DFT (PBEsol) run on In4Al2Ga6As3Sb9 in Cm, No. 8 finished: energy of mixing from Ga2Al2AsSb3 and Ga2In2AsSb3 in the R3m structure = -1.959 meV/atom